DFT results

InSb (F-43m) with Te on 6.25% of the Sb sites (9.0×10²⁰ cm⁻³), periodic array of neutral dopants, at the undoped r2SCAN+rVV10 lattice, no spin-orbit coupling by HSE06 on r2SCAN geometries (remark: not checked against measurements) → number of free electrons per dopant 1, computed band gap of the undoped host 0.315 eV
substitutional F on the O site in amorphous Ga-Zn-O (Ga:Zn = 5:1), in place of an O atom that had three Ga nearest neighbors at 1.81, 1.87 and 1.96 Å by HSE06 (relaxed in HSE06) (remark: a learned potential made the glass; not checked against measurements; one site in one model) → Fermi level, counted upwards from the conduction band minimum, at which the ion takes two electrons and parts into a neutral O vacancy and a distant ion (charge +1) -0.15 eV
atomic Co adsorbed on Al/Co-terminated CoAl(110) precovered with 2.2 I per nm², surface cell area 0.91 nm² by rev-vdW-DF2 (remark: this method missed its lab check on clean surfaces; the program warned about an electronic state) → change in adsorption energy from the clean surface (positive if weaker) 0.06 eV
Al$_{3}$Ir (P6$_{3}$/mmc, #194), freestanding nanowire (growth direction [2$\bar{1}$$\bar{1}$0], diameter 0.43 nm), 4 atoms/cell, cell formula Al$_{3}$Ir, 300 K, I ∥ wire axis by DFT-r2SCAN (remark: not checked against measurements; magnetic here, unlike the bulk, perhaps spuriously; another spin state competes) → ballistic conductance (Fermi level shifted by -0.2 eV) 2.32 G₀, ballistic conductance (Fermi level shifted by -0.1 eV) 1.95 G₀, ballistic conductance (Fermi level shifted by +0.1 eV) 1.49 G₀, ballistic conductance (Fermi level shifted by +0.2 eV) 1.39 G₀
amorphous In-Zn-O with In:Zn = 5:1, In atom (bonded to 6 O; 3.29 Å from the defect) at interstitial H (charge -1; as H on metal; nearest metals In at 1.9 Å, In at 2.0 Å, In at 2.9 Å, In at 3.1 Å and In at 3.3 Å) by HSE06 on r2SCAN geometries (remark: such values missed their lab check, which had only other elements; a learned potential made the glass; usually not the lowest form at this charge; includes a lasting rearrangement of the glass) → quadrupole coupling C_Q of ¹¹⁵In -137 MHz
added oxygen atom in amorphous Ni$_{50}$Zr$_{50}$, in one cell, at the highest saddle of the easiest endless path, with nearby atoms Ni 1.99, Zr 2.08, Zr 2.21, Zr 2.46, Zr 2.50 Å away by DFT-r2SCAN (remark: a learned potential made the glass) → Bader charge of O -1.35 e, rough partial volume of O 4.7 Å³, largest displacement of a host atom (one of Ni) 0.49 Å
Zn-for-Si substitution near the interface of a-SiO$_{2}$ capping a-InGaZnO$_{4}$ (model 2), 1.9 Å into the amorphous SiO2 from interface 2, at a site bonded to 4 O, Fermi level at the VBM of amorphous InGaZnO4, against hcp Zn and Si by DFT-r2SCAN (remark: one site in one model; includes a wider rearrangement of the stack; not converged with the cell's size; not checked against measurements) → formation energy (charge -2) 9.01 eV
reaction SiH3CH3* → CH3* + SiH3* on Si-terminated MnP-type RhSi(011) (axes b < a < c) precovered with 20.2 Rh per nm², surface cell area 1.58 nm² by harmonic transition-state theory on RPBE//rev-vdW-DF2 (remark: it may split as it lands; the path may rise further; only an estimate, as no saddle converged; further bonds break past the saddle) → log10 of the forward rate constant in s⁻¹ (200 °C) 11.7, log10 of the forward rate constant in s⁻¹ (300 °C) 11.8, log10 of the forward rate constant in s⁻¹ (400 °C) 11.9
short-circuited CoSi$_{2}$/o-Hf$_{0.5}$Zr$_{0.5}$O$_{2}$/CoSi$_{2}$ heterostructure (polar Pca2_1 phase, Si-terminated electrodes, all layers (001)-oriented), 8 cation planes thick, ordered alloy, fluorite-type CoSi2 strained to fit the film, abrupt single-domain model, polarization counted from cubic fluorite, with 1/2 O removed for each outermost cation at its top interface by PBEsol with a finer k-mesh on r2SCAN+rVV10 geometries (remark: not checked against measurements; the electrode is strained by up to 5.1%) → energy difference between the polarities (polarized up minus down) 0.16 J/m²
the aqueous cleavage of the Si-H bond of SiH(SiH3)(OH)-H (a cluster model of silicon) by HF2⁻, 3 further explicit waters, etchant at 1 mol/L, associative path by ωB97M-V/SMD//B3LYP-D4 (remark: this method missed its lab check) → Gibbs energy barrier at 25 °C (largest rise from the reactants or any minimum reached first) 54.3 kJ/mol, log10 of the Eyring rate per bond in s⁻¹ (25 °C, 1 mol/L of etchant) 3.3, log10 of the second-order Eyring rate constant per bond in L mol⁻¹ s⁻¹ (25 °C, dilute limit) 3.3
gas-phase ion-pair formation e⁻ + W(NMe2) → W⁻ + NMe2⁺ (rearranged) + e⁻ by PBE0-D3(BJ)//ωB97X-D3(BJ) (remark: not checked against measurements) → thermochemical threshold energy at 0 K 8.26 eV
dissociation of adsorbed TiCl$_{2}$ into adsorbed TiCl and Cl on the Si/Ti-terminated Ti$_{5}$Si$_{3}$(0001) surface by rev-vdW-DF2 (remark: this method missed its lab check; the program warned about an electronic state) → activation barrier from the adsorbed reactant 0.35 eV
amorphous W45Si30C25, melt-quenched by DFT-PBEsol (remark: some light atoms bonded to each other; not fully relaxed; a learned potential made the glass) → density of states at the Fermi level 0.39 states/(eV atom)
amorphous InGaZnO_x (In/Ga/Zn molar ratio 3/1/1), O atom (bonded to 2 In, 1 Ga and 1 Zn; 2.95 Å from the defect) at interstitial H (charge +1; as a hydroxyl; nearest metals Zn at 2.4 Å, In at 2.6 Å, In at 2.7 Å, In at 2.8 Å and In at 3.4 Å) by LAK on r2SCAN geometries (remark: such values missed their lab check; a learned potential made the glass) → quadrupole coupling C_Q of ¹⁷O 2.51 MHz
GaAs, $\mathrm{Na_{Ga}}$, net spin moment: 0 μB for charge 0, 1 μB for charge -1 by HISS (remark: the spin is unsure; may be a broken-symmetry spin state) → mass-weighted displacement ΔQ between the charge states (0/-1) 4.63 amu^½ Å, largest displacement of an atom between the charge states (0/-1) 0.40 Å
F-43m phase of GaSb with C-for-Ga substitution at 6.25% of the Ga positions (doping level 1.1×10²¹ cm⁻³), ordered neutral dopants, lattice constants fixed at pristine r2SCAN+rVV10 values by DFT-r2SCAN → mean linear lattice strain if the cell were freed -0.830 %, linear lattice strain per dopant density -7.56 Å³
glassy GeSe, reaction Ge-Se + NH3 → Ge-NH2 + H-Se of one molecule with one Ge-Se bond, at one 2.43 Å bond picked for a low transition state, with the attacked Ge bonded to 2 Se and 2 Ge, and the leaving Se to 2 Ge at an angle of 94° to the bond, in the product by r2SCAN+rVV10 (remark: a learned potential made the glass; other bonds change too) → distance from the attacked Ge to the leaving Se 3.94 Å, distance from the attacked Ge to the molecule's N 1.98 Å, distance from the molecule's N to the transferred H 2.77 Å, distance from the leaving Se to the transferred H 1.48 Å
atomic Al adsorbed on Al/Cu-terminated θ-CuAl2(101) by RPBE//rev-vdW-DF2 (remark: the same calculation in rev-vdW-DF2 missed its lab check) → formation energy (against Al(s)) 0.04 eV
amorphous InGaZnO_x (In/Ga/Zn molar ratio 2/3/1), O atom (bonded to 2 In and 1 Ga; 3.58 Å from the defect) at interstitial H (charge +1; as a hydroxyl; nearest metals Zn at 2.3 Å, Zn at 2.4 Å, Ga at 2.4 Å, Ga at 2.5 Å and In at 3.0 Å) by HSE06 on r2SCAN geometries (remark: such values missed their lab check; a learned potential made the glass) → quadrupole coupling C_Q of ¹⁷O 5.64 MHz
rutile GeO2 (P42/mnm), Zn on Ge's site, net spin 2 μB at charge 0 and 1 μB at charge -1, in a metastable form at charge 0 by DD-r2SCAN → mass-weighted displacement ΔQ between the charge states (0/-1) 3.32 amu^½ Å, largest displacement of an atom between the charge states (0/-1) 0.22 Å
InGaZnO$_{4}$ (amorphous, 6.9 surface OH per nm²), O atom (in F4HMoO; bonded to H and Mo, and to Ga of the surface) of the adsorbed product of the step O-MoF5* + H2O → O-MoF4(OH)* + HF (earlier: MoF6 binds at O-H and loses F as HF), adsorbed at an areal density of 0.86/nm² by PBEsol ΔSCF on r2SCAN+rVV10 geometries (remark: not checked against measurements; one small patch, and a learned potential made the glass; the surface is metastable, as it has a lower form; the product may have lower forms) → core-level O 1s binding-energy shift (relative to O bonded to 2 H in gaseous H2O) -2.56 eV
TaC (Fm$\bar{3}$m, #225), Ir diffusing by the vacancy mechanism, Ta sublattice, paired with V_Ta, rich limits at the elemental references or the onset of spontaneous vacancy formation, other compounds not considered by RPBE on r2SCAN geometries (remark: the same calculation in r2SCAN missed its lab check; diffusion in real samples may be far faster) → activation energy of diffusion with equilibrium vacancies (Ta-rich) 6.55 eV, activation energy of diffusion with equilibrium vacancies (C-rich) 6.14 eV
interstitial H near the interface of Hf0.5Zr0.5O2/SiO2 on Si(001), 0.7 Å into the amorphous SiO2 from interface 2, the first interface of SiO2 with Hf0.5Zr0.5O2, bonded to 1 O at charge +1, bonded to 1 Si at charge -1 by DFT-r2SCAN (remark: one site in one model; shallow levels aren't counted; includes a wider rearrangement of the stack; its depth differs with its charge) → stable charge with the Fermi level at the VBM of Si 1 e, stable charge with the Fermi level at the CBM of Si -1 e
vapor-phase ligand metathesis of In(C$_{2}$H$_{5}$)$_{2}$F with Zn(C$_{2}$H$_{5}$)$_{2}$ giving In(C$_{2}$H$_{5}$)$_{3}$ and Zn(C$_{2}$H$_{5}$)F by ωB97X-D3(BJ) → In-F distance (reacting bond in the first reactant) 1.99 Å, In-F Mayer bond order (reacting bond in the first reactant) 0.76, Hirshfeld charge on the In in the first reactant 0.65 e, Zn-C distance (reacting bond in the second reactant) 1.96 Å, Zn-C Mayer bond order (reacting bond in the second reactant) 0.97, Hirshfeld charge on the Zn in the second reactant 0.48 e